crystal & space group & case & method & remark & result & expt. \\
\hline
(001)-oriented ClLaTe surface & Pmmn & - & r2SCAN+rVV10 & - & ionization energy 5.89 eV & - \\
Rh-Ir-Pd compound Rh$_2$IrPd & R$\bar{3}$m & - & DFT (r2SCAN) & the magnetic order is undecided & net magnetization 0.09 Bohr magnetons per atom & - \\
lithium calcium sulfide (Li$_2$Ca$_3$S$_4$) & P6$_3$mc & - & DFT (r2SCAN) & - & density ρ 2.35 g/cm^3; E$_{hull}$ (compound itself excluded from the hull) 25 meV atom⁻¹; E$_{coh}$ 4.48 eV/atom & - \\
LaRu2 & P63/mmc & - & DFT (PBE) & - & ΔE$_f$ -0.11 eV/atom & - \\
strontium hafnium sulfide (SrHfS$_3$) & Pm$\bar{3}$m & - & DFT (r2SCAN) & - & mean atomic volume 24.4 A^3/atom & - \\
CuZnS2 & R3m & (10-17) surface & DFT (r2SCAN) & - & surface energy 0.60 J/m2 & - \\
CoGeTe & Pbca & - & DFT (r2SCAN) & - & density ρ 8.08 g/cm^3; E$_{hull}$ (compound itself excluded from the hull) 18 meV atom⁻¹; E$_{coh}$ 3.75 eV/atom & - \\
Si(111) surface with 2/3 ML of H and 1/3 ML of I at a strain of −3% & - & - & hybrid DFT (HSE06) & - & E$_{ea}$ 4.32 eV & - \\
La-Rh compound La$_2$Rh$_3$ & Cmce & - & r2SCAN+rVV10 & - & mean atomic volume 20.9 A^3/atom & - \\
rubidium copper silicide (RbCu$_2$Si) & R$\bar{3}$m & - & r2SCAN+rVV10 & - & ΔE$_f$ -0.04 eV/atom & - \\
aluminum tantalum nitride (AlTaN$_2$) & P6$_3$/mmc & - & DFT (r2SCAN) & - & bulk modulus K 321 GPa & - \\
GaAs with 10^19.3 zinc dopant atoms per cubic centimetre, synthesized at 900 °C with the anion share set to 0.7 & - & - & VASP (PBEsol with hybrid band edges) & in holes, at the solubility limit & log10 of the maximum achievable doping in cm⁻³ 20.21 & - \\
single Sn dopant in Y$_2$O$_3$ at a relative chemical potential Δμ(O) of −3 eV & - & - & our DFT code (r2SCAN, Freysoldt) & - & thermal trap depth of the first electron 1.04 eV; U value of the defect -0.560 eV; binding energy 0.000 eV & - \\
Ti-Os-Ga compound Ti$_3$OsGa$_5$ & P$\bar{6}$2m & - & DFT (r2SCAN) & - & ΔE$_f$ -0.43 eV/atom & - \\
GaAs with 50% GaP, doped with 10^18.55 cm⁻³ Be, grown at 800 °C with anion share 0.57 and 10^−1 bar of hydrogen, annealed at 550 °C & - & - & HSE (33% exact exchange) defect and phase energies in mass action & - & supersaturation (μ − μ$_{sat}$) -0.355 eV & - \\
Ac-Ir-Ga-Sn compound AcIrGaSn$_2$ & P4/nmm & - & BEEF-vdW & - & density ρ 9.62 g/cm^3; N(E$_F$) 0.44 per eV per atom & - \\
Yb-Pd-Bi compound YbPdBi & F$\bar{4}$3m & - & r2SCAN+rVV10 & - & ΔE$_f$ -0.88 eV/atom & - \\
SnSe with 10^18.85 sodium dopant atoms per cubic centimetre, synthesized at 700 °C with the anion share set to 1 & - & - & VASP (PBEsol with hybrid band edges) & - & log₁₀ of the valence-band hole concentration in cm⁻³ 19.77; common logarithm of the compensating charge per cubic centimetre 15.96; supersaturation (μ − μ$_{sat}$) -0.487 eV & - \\
nickel silver germanide (Ni$_3$Ag$_2$Ge) & P$\bar{3}$ & (0001) face & RPBE & relaxed again to a volume 9% larger than its try's & adsorption energy of atomic oxygen at the GGA-RPBE level 0.71 eV; OOH adsorption energy (RPBE) 3.55 eV; RPBE adsorption energy of O relative to that of OOH -2.85 eV & - \\
SnGeO2 & C2 & - & vdW-DF3-opt2 & - & net magnetization 0.00 Bohr magnetons per atom & - \\
magnesium fluoride (MgF$_2$) & Pa$\bar{3}$ & - & DFT (r2SCAN) & - & density ρ 3.44 g/cm^3; E$_{hull}$ (compound itself excluded from the hull) 57 meV atom⁻¹; E$_{coh}$ 4.93 eV/atom & MgF2 (P42/mnm): cohesive energy 336.82 kcal/mol (single crystal, atomization enthalpy at 298.15 K); MgF2 (sellaite, P42/mnm): density 3.18 g/cm³ \\
InO$_4$P & I4$_1$/amd & - & DFT (PBEsol) & - & ΔE$_f$ -2.04 eV/atom & - \\
potassium lanthanum sulfide (KLaS$_2$) & R$\bar{3}$m & - & hybrid DFT (HSE06) & - & calculated minimum direct energy gap 3.81 eV & - \\
WS$_2$ with 10^20 niobium dopant atoms per cubic centimetre, synthesized at 1100 °C with the anion share set to 0.9 & - & - & VASP (PBEsol with hybrid band edges) & an upper limit & common logarithm of the compensating charge per cubic centimetre 12 & - \\
AsEuLaSe & P4/mmm & face: (0 0 1) & r2SCAN+rVV10 & - & Wulff-shape surface energy Σγ_hkl A$_{hkl}$/ΣA_hkl 0.70 J/m2; largest {hkl} Wulff area fraction 66 %; equilibrium crystal shape (ECS) flatness 1.02; degree of elongation of the equilibrium particle shape 1; Wulff crystal sphericity 0.81; ΔE$_f$ (5 nm particle) -1.892 eV/atom & - \\
rubidium calcium arsenide (RbCaAs) & P4/nmm & - & DFT (r2SCAN) & - & ΔE$_f$ -1.04 eV/atom & - \\
(210)-oriented NaCl-type LaN surface & - & - & r2SCAN+rVV10 & - & surface energy 1.07 J/m2 & - \\
Li-Pt compound LiPt & Pm$\bar{3}$m & (110) face & r2SCAN+rVV10 & - & surface energy 1.61 J/m2 & - \\
Al$_2$O$_4$Zn spinel & Fd$\bar{3}$m & - & DFT (r2SCAN) & - & ΔE$_f$ -2.90 eV/atom & formation enthalpy -3.0668 eV/atom (298 K) \\
zinc zirconium tantalum oxide (ZnZrTa$_2$O$_8$) & P2 & - & DFT (r2SCAN) & - & E$_b$ (hydrogenic donor) 53.58 meV; hydrogenic donor radius 4.9 Å; static relative permittivity ε$_r$ screening a point charge 27.0 & - \\
barium beryllium oxide (BaBe$_3$O$_4$) & P$\bar{6}$2c & - & hybrid DFT (HSE06) & - & calculated minimum direct energy gap 5.99 eV & - \\
sodium lanthanum selenide (NaLaSe$_2$) & R$\bar{3}$m & - & hybrid DFT (HSE06) & - & calculated VBM–CBM gap 2.81 eV & - \\